Simulation summary

[r2SCAN] Li8S3O (Pm-3m) (remark: doubtful: it includes the strain energy of another functional's geometry): energy of mixing from Li2S and Li2O in the Fm-3m structure = 87.90 meV/atom
[SevenNet-l3i5 (machine-learned potential)] Li4SO (P4/mmm) (remark: doubtful: the cell and its end members may not have kept one structure): energy of mixing from Li2S and Li2O in the Fm-3m structure = 130.5 meV/atom